At the PBEsol level, ordered Mo<sub>0.75</sub>W<sub>0.25</sub>O<sub>3</sub> in No. 1 shows a mean distance from Mo to its 6 nearest neighbours of 1.932 Å.
At the r²SCAN+rVV10 level, MoF<sub>3</sub> in No. 12 shows a mean distance from Mo to its 6 nearest neighbours of 2.036 Å.